ThOSe [P4/nmm]
functional: r2SCAN
cohesive energy: 6.99 eV per atom

Co3CeB2 [No. 191]
functional: AM05
lattice constant a: 4.969 Å
lattice constant c: 2.981 Å
experimental value: a = 5.061 Å (298 K)

FeSO4 [No. 62]
functional: revPBE
spin moment of Fe: 3.32 μB
experimental value: FeSO4 (CrVO4 type, Cmcm): ordered moment = 4.1 μB (for Fe)

BiTeCl [P63mc]
functional: r2SCAN
volume: 34.8 Å³/atom